- reaction Ti(N(CH3)2)2Cl2(g) + Si2Cl6(g) + 3 H2(g) → TiSi2(s) + 2 CH3NCH2(g) + 8 HCl(g): ωB97M(2) with measured sublimation enthalpies and rev-vdW-DF2's formation energy of the solid (remark: the same calculation in ωB97M-V missed its lab check) change in enthalpy on reaction, ΔH, at 298 K 7.99 eV
- reaction Co(acac)3(g) + Si2Cl6(g) + 15/2 H2(g) → CoSi2(s) + 2 CH2CO(g) + 5 C2H4(g) + CO(g) + 6 HCl(g) + 3 H2O(g), acac: acetylacetonate: ωB97M(2) with measured sublimation enthalpies and rev-vdW-DF2's formation energy of the solid (remark: the same calculation in ωB97M-V missed its lab check) change in enthalpy on reaction, ΔH, at 298 K 8.63 eV
- the reaction 7 Al(CH3CH(CH2)CH3)3(g) + Ti(N(CH3)2)4(g) → Al3Ti(s) + 4 Al(CH3CH(CH2)CH3)2(N(CH3)2)(g) + 13/2 CH3CH(CH3)CH3(g) + 13/2 CH3C(CH2)CH3(g): ωB97M(2) with measured sublimation enthalpies and rev-vdW-DF2's formation energy of the solid (remark: the same calculation in ωB97M-V missed its lab check) change in enthalpy on reaction, ΔH, at 298 K -1.39 eV
- reaction Ru(CH3)Cp(CO)2(g) + (CH3)3CNH2(g) → Ru(s) + 9/2 C2H4(g) + HCN(g) + 2 CO(g): ωB97M-V with measured sublimation enthalpies (remark: this method missed its lab check) change in enthalpy on reaction, ΔH, at 298 K 4.59 eV
- Mo(s) formation from MoF₆(g) and 3 HCOOH(g) with 3 CO₂(g) and 6 HF(g) as by-products: ωB97M-V with measured sublimation enthalpies (remark: this method missed its lab check) change in enthalpy on reaction, ΔH, at 298 K -0.84 eV
- reaction Ni(Me-amd)2(g) + H2(g) → Ni(s) + 2 HMe-amd(g), HMe-amd: N,N'-dimethylacetamidine, Me-amd: N,N'-dimethylacetamidinate: ωB97M-V with measured sublimation enthalpies (remark: this method missed its lab check) change in enthalpy on reaction, ΔH, at 298 K -1.57 eV
- overall reaction NbCl₅(g) + (13/4) SiH₂Cl₂(g) = NbSi₂(s) + (5/4) SiCl₄(g) + (13/2) HCl(g): ωB97M(2) with measured sublimation enthalpies and rev-vdW-DF2's formation energy of the solid (remark: the same calculation in ωB97M-V missed its lab check) change in enthalpy on reaction, ΔH, at 298 K 1.70 eV
- reaction Co(CO)3(NO)(g) + 3 H2O(g) → Co(s) + 3 CO2(g) + 3 H2(g) + NO(g): ωB97M(2) with measured sublimation enthalpies (remark: the same calculation in ωB97M-V missed its lab check) change in enthalpy on reaction, ΔH, at 298 K 2.94 eV
- reaction Ru(chd)(CO)3(g) + 6 AlH3(N(CH3)3)(g) → RuAl6(s) + C6H6(g) + 6 N(CH3)3(g) + 3 CO(g) + 10 H2(g), chd: 1,3-cyclohexadiene: ωB97M-V with measured sublimation enthalpies and rev-vdW-DF2's formation energy of the solid (remark: this method missed its lab check) change in enthalpy on reaction, ΔH, at 298 K -0.10 eV
- reaction Rh(acac)(cod)(g) + 11 (CH3)2NNH2(g) → Rh(s) + 11 CH3NCH2(g) + 11 HCN(g) + 2 CO(g) + 41/2 H2(g), acac: acetylacetonate, cod: 1,5-cyclooctadiene: CCSD(T) with measured sublimation enthalpies change in enthalpy on reaction, ΔH, at 298 K 15.20 eV
- reaction of Ta(CH₃O)₅(g) with 5 AlI₃(g) to give Ta(s), 5 Al(CH₃O)I₂(g) and 5/2 I2(g): ωB97M-V with measured sublimation enthalpies (remark: this method missed its lab check) change in enthalpy on reaction, ΔH, at 298 K 4.26 eV
- reaction CoH(PF3)4(g) + 3 SiH2Cl2(g) → CoSi(s) + 2 SiHCl3(g) + 4 PF3(g) + 5/2 H2(g): ωB97M-V with measured sublimation enthalpies and rev-vdW-DF2's formation energy of the solid (remark: this method missed its lab check) change in enthalpy on reaction, ΔH, at 298 K -0.64 eV
- reaction RhCp(CO)2(g) + SiHCl3(g) + 3/2 H2(g) → RhSi(s) + CpH(g) + 2 CO(g) + 3 HCl(g): ωB97M(2) with measured sublimation enthalpies and rev-vdW-DF2's formation energy of the solid (remark: the same calculation in ωB97M-V missed its lab check) change in enthalpy on reaction, ΔH, at 298 K 1.63 eV
- reaction Pt(acac)2(g) + H2(g) → Pt(s) + 2 CH3C(O)CHCCH2(g) + 2 H2O(g), acac: acetylacetonate: ωB97M-V with measured sublimation enthalpies (remark: this method missed its lab check) change in enthalpy on reaction, ΔH, at 298 K 1.50 eV
- the reaction Ni(dmap)2(g) + 2 SiH3Cl(g) → NiSi2(s) + CH3N(CH3)CH2C(CH3)O(g) + CH3CHCH2(g) + CH3NCH2(g) + 2 H2(g) + 2 HCl(g) + H2O(g), dmap: 1-dimethylamino-2-propoxide: CCSD(T) with measured sublimation enthalpies and rev-vdW-DF2's formation energy of the solid change in enthalpy on reaction, ΔH, at 298 K 1.69 eV
- the reaction Ni(PF3)4(g) + SiH3N(CH3)2(g) → NiSi(s) + 4 PF3(g) + CH3NCH2(g) + 2 H2(g): ωB97M-V with measured sublimation enthalpies and rev-vdW-DF2's formation energy of the solid (remark: this method missed its lab check) change in enthalpy on reaction, ΔH, at 298 K 1.27 eV
- the reaction 3 MoCl4(g) + 7/2 SiH2I2(g) → Mo3Si(s) + 5/2 SiCl2(g) + 7 HCl(g) + 7 I(g): ωB97M-V with measured sublimation enthalpies and rev-vdW-DF2's formation energy of the solid (remark: this method missed its lab check) change in enthalpy on reaction, ΔH, at 298 K 8.24 eV
- reaction Sc(acac)3(g) + 6 Al(CH3CH(CH2)CH3)3(g) → Al3Sc(s) + 3 Al(CH3CH(CH2)CH3)2(acac)(g) + 6 CH3CH(CH3)CH3(g) + 6 CH3C(CH2)CH3(g), acac: acetylacetonate: ωB97M-V with measured sublimation enthalpies and rev-vdW-DF2's formation energy of the solid (remark: this method missed its lab check) change in enthalpy on reaction, ΔH, at 298 K -1.53 eV
- reaction 2 Ni(Me-amd)2(g) + SiH4(g) → Ni2Si(s) + 4 CH3CHNCH3(g) + 4 HCN(g) + 4 H2(g), Me-amd: N,N'-dimethylacetamidinate: CCSD(T) with measured sublimation enthalpies and rev-vdW-DF2's formation energy of the solid change in enthalpy on reaction, ΔH, at 298 K 2.46 eV
- reaction 2 MoOCl4(g) + 7/4 Si2H6(g) → MoSi2(s) + MoO2Cl2(g) + 3/2 SiCl4(g) + 21/4 H2(g): ωB97M(2) with measured sublimation enthalpies and rev-vdW-DF2's formation energy of the solid (remark: the same calculation in ωB97M-V missed its lab check) change in enthalpy on reaction, ΔH, at 298 K -7.46 eV
- reaction 3 Ir(C2H4)2Cp(g) + SiHCl3(g) + 5/2 H2(g) → Ir3Si(s) + 3 CpH(g) + 6 C2H4(g) + 3 HCl(g): ωB97M-V with measured sublimation enthalpies and rev-vdW-DF2's formation energy of the solid (remark: this method missed its lab check) change in enthalpy on reaction, ΔH, at 298 K 1.03 eV
- the reaction TaCl5(g) + 3/2 [AlCl3]2(g) + 7 H2(g) → Al3Ta(s) + 14 HCl(g): CCSD(T) with measured sublimation enthalpies and rev-vdW-DF2's formation energy of the solid change in enthalpy on reaction, ΔH, at 298 K 13.56 eV
- overall reaction W(CH₃)₆(g) + 2 SiH₂I₂(g) = WSi₂(s) + 6 CH₃(g) + 4 HI(g): ωB97M-V with measured sublimation enthalpies and rev-vdW-DF2's formation energy of the solid (remark: this method missed its lab check) change in enthalpy on reaction, ΔH, at 298 K 7.58 eV
- the reaction Cu(P(CH3)3)Cp(g) → Cu(s) + P(CH3)3(g) + 5/2 C2H2(g): ωB97M(2) with measured sublimation enthalpies (remark: the same calculation in ωB97M-V missed its lab check) change in enthalpy on reaction, ΔH, at 298 K 4.96 eV
- the reaction Ru(acac)3(g) + 1/3 Si3H8(g) → RuSi(s) + 17/6 CH3CHO(g) + 37/12 C2H4(g) + 19/6 CO(g), acac: acetylacetonate: ωB97M-V with measured sublimation enthalpies and rev-vdW-DF2's formation energy of the solid (remark: this method missed its lab check) change in enthalpy on reaction, ΔH, at 298 K 2.64 eV